C5H6N2O4 in C2/c was studied in r²SCAN+rVV10, where its calculated least direct gap equals 3.62 eV.
RbV2MoO8 in P-1 was studied in HSE06, where its calculated least direct gap equals 1.43 eV.
Within HSE06, C4H8N2O4 in Pbca is found to have a calculated least direct gap of 6.43 eV and a calculated band gap with spin-orbit coupling of 6.43 eV.
RbAcVS4 in P21/m was studied in HSE06, where its calculated least direct gap equals 1.90 eV and its calculated band gap with spin-orbit coupling equals 1.89 eV.